Computed values

| compound | symmetry | theory | remark | formation energy per atom [eV per atom] | measured |
|---|---|---|---|---|---|
| Sn5Ge2Si5 | Pmm2 | DFT (PBE) | - | 0.15 | - |
| TaMoTe4 | P-3m1 | DFT-LDA | doubtful: it includes the strain energy of another functional's geometry | -0.30 | - |
| Pb2LaTaO6 | Pmm2 | DFT (PBE) | doubtful: it includes the strain energy of another functional's geometry | -2.28 | - |
| Fe6PtCu | P4/mmm | r2SCAN meta-GGA | doubtful: it includes the strain energy of another functional's geometry | 0.01 | - |
| ZrSi2 | I4/mmm | PET-OMat-S (machine-learned potential) | - | -0.40 | ZrSi2 (orthorhombic, Cmcm): formation enthalpy -159.5 kJ/mol |
| KEuHfNbO6 | P4/nmm | r2SCAN meta-GGA | doubtful: it includes the strain energy of another functional's geometry | -3.18 | - |
| InBSbAs | P3m1 | DFT (PBE) | doubtful: it includes the strain energy of another functional's geometry | 0.16 | - |
| AuBiAsI | R3m | SevenNet-0+D3(BJ) (machine-learned potential) | - | -0.07 | - |
| Au4SrP2 | R-3m | MACE-MPA-0 (machine-learned potential) | - | -0.23 | - |
| Ru2CoPtAl4 | Cmmm | MACE-MPA-0 (machine-learned potential) | - | -0.77 | - |
| W2MoSe9 | Cmmm | r2SCAN meta-GGA | - | 0.13 | - |
| WSSe | R3m | optB88-vdW | doubtful: it includes the strain energy of another functional's geometry | -0.75 | - |